With PET-OMat-S (machine-learned potential), we obtain for CoFe₆W (space group No. 69) a volume of 11.5 Å³/atom. With r²SCAN, we obtain for WOs2Ga (space group P4/mmm) an elastic constant C13 of 271.6 GPa, an elastic constant C33 of 391.9 GPa, an elastic constant C44 of 166.1 GPa, a Poisson's ratio (Hill average) of 0.323, a longitudinal speed of sound in a polycrystal of 5.097 km/s and a transverse speed of sound in a polycrystal of 2.604 km/s. With GGA-PBEsol, we obtain for Al₃RhTi₂ (space group No. 65) a formation energy of -0.58 eV/atom. With HSE06+D3(BJ), we obtain for montroydite (HgO) an onset of strong absorption (10 per μm) of 3.529 eV, a reflectance at 589 nm of 17.61 %, a refractive index at 589 nm of 2.446, an extinction coefficient at 589 nm of 0.000, a refractive index at 193 nm of 2.175 and an extinction coefficient at 193 nm of 1.339. As measured, it has a refractive index of 2.37 (yellow).